Ta$_{2}$AlC MAX phase (P6$_{3}$/mmc, No. 194), at 300 K
functional: r2SCAN
cubic-to-harmonic force ratio in percent at classical thermal displacements: 12
percent 4-phonon contribution to τ⁻¹ of heat-carrying phonons: 5
coherence contribution to lattice thermal conductivity in percent: 0.00